DFT results

| Crystal | Symmetry | Case | Method | Remark | Formation energy [eV] |
|---|---|---|---|---|---|
| La$_6$SiP$_2$S$_3$ | C2/m | neutral P-site vacancy, 36-atom cell, from the pure elements | DFT-PBEsol | doubtful: it relaxed to a cell whose proportions differ from the given one's by over 8% | 3.8 |